DFT results

[r²SCAN] trigonal Ti2NpK3O8 [P-3m1, trigonal], Np-237 Moessbauer spectrometry: Np Mössbauer isomer shift with respect to NpAl2 = -39 mm/s
[r²SCAN] Np2Rh2In [P4/mbm], 237Np Mössbauer spectrum: Np Mössbauer isomer shift with respect to NpAl2 = -7 mm/s
[r²SCAN] trigonal NpLi2N2 [P-3m1, trigonal], Np-237 Moessbauer spectrometry: Np Mössbauer isomer shift with respect to NpAl2 = -10 mm/s
[r2SCAN+rVV10] rhombohedral Np3UTl3S8 [R-3m, rhombohedral], Np-237 Moessbauer spectrometry: Np Mössbauer isomer shift with respect to NpAl2 = 19 mm/s
[r2SCAN+rVV10] monoclinic Np2NaRb3Se6 [C2/m, monoclinic], Np-237 Moessbauer spectrometry: Np Mössbauer isomer shift with respect to NpAl2 = -1 mm/s
[r²SCAN] monoclinic NpK5O6 [C2/m, monoclinic], Np-237 Moessbauer spectrometry: Np Mössbauer isomer shift with respect to NpAl2 = -80 mm/s, Np quadrupole coupling constant = -13.93 mm/s, EFG tensor eigenvalue V_zz for Np = -7.12 ×10²¹ V/m², η_Q(Np) = 0.88
[r2SCAN+rVV10] monoclinic NpPaCs2Se4 [P2/m, monoclinic], Np-237 Moessbauer spectrometry: Np Mössbauer isomer shift with respect to NpAl2 = 25 mm/s
[r2SCAN+rVV10] Tl2PbNpS4 [P2/m], 237Np Mössbauer spectrum: Np Mössbauer isomer shift with respect to NpAl2 = -2 mm/s
[r2SCAN+rVV10] Rb2NaNpSe4 [P2/m], 237Np Mössbauer spectrum: Np Mössbauer isomer shift with respect to NpAl2 = -11 mm/s
[r2SCAN+rVV10] TlNpSnSe3 [P21/m], 237Np Mössbauer spectrum: Np Mössbauer isomer shift with respect to NpAl2 = 22 mm/s
[r²SCAN] monoclinic NpFeSrO5 [C2/c, monoclinic], Np-237 Moessbauer spectrometry: Np Mössbauer isomer shift with respect to NpAl2 = -59 mm/s
[r²SCAN] monoclinic Rb5Np2O12 [C2/m, monoclinic], Np-237 Moessbauer spectrometry: Np Mössbauer isomer shift with respect to NpAl2 = -71 mm/s
[r²SCAN] trigonal NpInLiCl6 [P-31c, trigonal], Np-237 Moessbauer spectrometry: Np Mössbauer isomer shift with respect to NpAl2 = -4 mm/s
[r2SCAN+rVV10] monoclinic Sn2NpRb3Te6 [C2/m, monoclinic], Np-237 Moessbauer spectrometry: Np Mössbauer isomer shift with respect to NpAl2 = 3 mm/s
[r²SCAN] NpPtGa5 [P4/mmm], 237Np Mössbauer spectrum: Np Mössbauer isomer shift with respect to NpAl2 = 13 mm/s
[r2SCAN+rVV10] monoclinic NpPb2Rb3Te6 [C2/m, monoclinic], Np-237 Moessbauer spectrometry: Np Mössbauer isomer shift with respect to NpAl2 = 1 mm/s